1. a-SiO2 with a surface fluorine concentration of 4.1 at./nm², etch step (*O)SiF3 + NF3(g) → *ONF2 + SiF4(g) (NF3 breaking the last Si-O back bond; once the site has reacted with 1 HF), surface Si with pre-reaction bonds to F of 1.56, 1.57 and 1.57 Å and to O of 1.61 Å, of which the 1.61 Å one breaks, lateral cell area 1.45 nm²: r²SCAN+rVV10 (remark: this method missed its lab check on barriers; a lower path may exist; one patch of a glass that a learned potential made; one site of one small amorphous model; the surface is metastable, as it has a lower form) activation energy from the adsorbed state 1.86 eV, ΔETS vs. isolated reactants 1.66 eV, energy barrier for the back reaction from the adsorbed product complex 2.19 eV, effective activation energy Ea,eff (largest rise from any state to any subsequent state, desorption included) 1.86 eV